{"compound": "Si-I", "system": "vacancy-O pair (Va_Si–Oᵢ), charge -1, spin 1/2, about C2v symmetry, nucleus: Si with 4 Si at 2.36 to 2.37 Å, 6.08 Å from the atom with the most spin, mean of 2 alike", "method": "HSE06", "remark": "the isotropic part lacks core polarization", "A_iso(²⁹Si) [MHz]": -12.0, "anisotropic HF interaction constant b for ²⁹Si (defined by A∥ = a + 2b) [MHz]": -1.70}
{"compound": "low-density non-crystalline InGaZnO₄ (mass density 5.53 g/cm³)", "system": "O atom (bonded to 2 In and 1 Ga; 3.51 Å from the defect) at interstitial H (charge +1; as a hydroxyl; nearest metals Ga at 2.4 Å, In at 2.7 Å, Ga at 2.8 Å, Zn at 2.9 Å and Ga at 2.9 Å)", "method": "r2SCAN", "remark": "such values missed their lab check; a learned potential made the glass", "nuclear quadrupole coupling constant C_Q of ¹⁷O [MHz]": 4.56, "quadrupolar asymmetry parameter η_Q": 0.61}